Computed values

* SiO₂ (amorphous, densified), one NH3 molecule: r2SCAN on r2SCAN+rVV10 geometries (remark: not checked against measurements; the glass is a bond-switching model) solution energy at the most stable site (relative to the free gas, negative if bound, median of 5 cells) -0.35 eV
* non-crystalline SiC hydrogenated to 42 at.% H (cell formula Si₄₀C₄₄H₆₀), one CO2 molecule: r2SCAN+rVV10 (remark: not checked against measurements; the glass is a bond-switching model; for the intact gas, which may also react with the glass) solution energy at the most stable site (relative to the free gas, negative if bound, median of 5 cells) -0.23 eV, incorporation energy with zero-point correction at the most stable site (from the free gas, negative if exothermic, median over 5 cells) -0.20 eV